Simulation summary

Q: What does r2SCAN+rVV10 give for the reaction Ta-O-H* + SiCl4 → Ta-O-SiCl3* + HCl (next cycle's ligand exchange; following O-H* + TaCl5 → O-TaCl4* + HCl and then O-TaCl4* + H2O → O-TaCl3(OH)* + HCl and then O-TaCl3(OH)* + H2O → O-TaCl2(OH)2* + HCl and then O-TaCl2(OH)2* + H2O → O-TaCl(OH)3* + HCl and then O-TaCl(OH)3* + H2O → O-Ta(OH)4* + HCl; the grafted Ta is bonded to one O and one OH of the surface) on α-cristobalite SiO2(101) with 4.9 single silanols per nm² (1.63 nm² cell) (remark: not checked against measurements)?
A: The E(pre-reaction complex) − E(surface) − E(gas-phase reactant) is -0.61 eV, the ΔE_rxn (separated reactants → separated products) is -0.45 eV, the energy of the separated products relative to the separated reactants for the best site identified is -0.70 eV, the ΔE (separated reactants → adsorbed products, before desorption) is -0.80 eV and the energy cost of releasing the product molecule from the surface into the gas phase is 0.35 eV.